Simulation summary

Formula & Method & Surface energy σ [J/m^2] \\
\hline
MAX-phase Zr$_{2}$GaC (0001) & r2SCAN & 2.02 \\